{"formula": "fragmentation of surface-bound Co(cyclo[C(CHCH3)CHCHCHCH]) into Co and cyclo[C(CHCH3)CHCHCHCH] adsorbates on the (110) face of CoAl (Al/Co-terminated)", "xc": "harmonic transition-state theory on r2SCAN+rVV10//rev-vdW-DF2", "remark": "the same calculation in rev-vdW-DF2 missed its lab check on barriers; the energy of spin polarization is rev-vdW-DF2's; the program warned about an electronic state; may be too high, as its change with spin is borrowed; the barrier may be far too high, as the path may not begin at the reactant's lowest pose; the slab's lower magnetic state isn't used", "log10 of the forward rate constant in s⁻¹ (200 °C)": -0.1, "log10 of the forward rate constant in s⁻¹ (300 °C)": 2.2, "log10 of the forward rate constant in s⁻¹ (400 °C)": 3.8, "log10 of the backward rate constant in s⁻¹ (300 °C, per site at unit coverages)": 8.0}
{"formula": "bare Si(100) p(2×2) surface with tilted dimers", "case": "O atom (bonded to C and Ti, and to Si of the surface; one of 2 alike) of intact adsorbed Ti(OMe)4, surface concentration Γ = 0.85 nm⁻²", "xc": "r2SCAN ΔSCF on r2SCAN+rVV10 geometries", "remark": "not checked against measurements", "core-level O 1s binding-energy shift (relative to O bonded to C and Ti in gaseous Ti(OMe)4) [eV]": 1.06, "initial-state part of the O 1s shift (relative to O bonded to C and Ti in gaseous Ti(OMe)4) [eV]": 2.87, "final-state (screening) part of the O 1s shift (relative to O bonded to C and Ti in gaseous Ti(OMe)4) [eV]": -1.81}
{"formula": "breakup of the free CN⁺ molecular ion into atomic nitrogen and C⁺", "case": "parent molecule: cyano radical", "xc": "ωB97M-V//ωB97X-D3(BJ)", "remark": "not checked against measurements", "dissociation energy at 0 K [eV]": 4.93}
{"formula": "gaseous SiF2I2", "case": "name: difluorodiiodosilane", "xc": "ωB97M-V without VV10//ωB97X-D3(BJ)", "dipole moment [D]": 1.19}
{"formula": "one additional N atom incorporated in an amorphous Ti37Al27C36 matrix", "case": "average over structural realizations, tunnelling omitted", "xc": "PBEsol + harmonic transition-state theory on rescaled r2SCAN geometries and vibrations", "remark": "not checked against measurements; the glass itself settled at a site, which makes this unsure; for H in metallic glasses such barriers are mostly above the measured ones; a learned potential made the glass; may be off by several orders of magnitude", "log10 of the diffusivity in m²/s (25 °C)": -34.9, "log10 of the diffusivity in m²/s (100 °C)": -29.2, "log10 of the diffusivity in m²/s (400 °C)": -19.1}
{"formula": "Zr in place of one Mo atom 3.1 Å below the Si-terminated tetragonal MoSi2(112) surface", "xc": "r2SCAN+rVV10 on rescaled rev-vdW-DF2 geometries", "remark": "the same calculation in rev-vdW-DF2 missed its lab check on pure metals", "substitution energy (Zr taken from solid Zr, Mo returned to solid Mo) [eV]": 0.86, "segregation energy (from the like site 5.0 Å deep, negative if this site is favored) [eV]": -0.55}
{"formula": "SiCl2I2* ⟶ SiCl2I* + I* dissociation on the mixed Ru/Si-terminated (110) facet of RuSi (CsCl type)", "xc": "rev-vdW-DF2", "remark": "not checked against measurements", "reaction energy (each species adsorbed separately) [eV]": -1.82}
{"formula": "rutile TiO2", "sg": "P42/mnm", "case": "interstitial H next to interstitial H, charge 0, spin 1, about C1 symmetry, nucleus: Ti with 6 O at 1.98 to 2.04 Å, with the most spin", "xc": "DD-PBE0 on HSE06 geometries", "remark": "hardly checked against measurements for such a metal; much of the isotropic part may be the PAW potential's error; the orbital term is left out, and may be large", "isotropic ⁴⁷Ti hyperfine coupling a [MHz]": 11.5}
{"formula": "P on Si's site near the interface of SiO2 on Si(001)", "case": "3.7 Å from interface 1 on the Si side", "xc": "HSE06", "remark": "one site in one model; shallow levels aren't counted", "stable charge across the gap of Si [e]": 1}
{"formula": "5-atom Cu cluster on TiN(111), with a full layer of O in the places of the next N, and H on one O in three", "case": "putative global minimum, unreacted with the surface", "xc": "r2SCAN+rVV10", "remark": "this method missed its lab check; an idealized termination", "energy per atom relative to the bulk metal [eV]": 1.60, "binding energy per atom against free atoms (positive if bound) [eV]": 2.54, "energy to split into adsorbed clusters of 3 and 2 atoms [eV]": 1.89}
{"formula": "molybdenite (molybdenum(IV) sulfide)", "sg": "P63/mmc", "case": "Cu_Mo, optimal growth conditions for doping, Cu at -0.49 eV and Mo at -2.83 eV on a chemical-potential scale where the pure elements are 0", "xc": "r2SCAN+rVV10 with HSE06 band edges", "remark": "not checked against measurements", "formation energy with Fermi level at valence band top (charge +1) [eV]": 3.69, "formation energy with Fermi level at valence band top (charge 0) [eV]": 3.66, "formation energy with Fermi level at valence band top (charge -1) [eV]": 4.19, "formation energy with Fermi level at valence band top (charge -2) [eV]": 5.29, "formation energy with Fermi level at valence band top (charge -3) [eV]": 6.95, "formation energy with Fermi level in mid gap [eV]": 3.45}
{"formula": "gas-phase dissociative ionization e⁻ + SiEtCl → SiEt⁺ + Cl + 2 e⁻", "xc": "CCSD(T)//ωB97X-D3(BJ)", "remark": "not checked against measurements", "thermochemical threshold energy at 0 K [eV]": 11.33}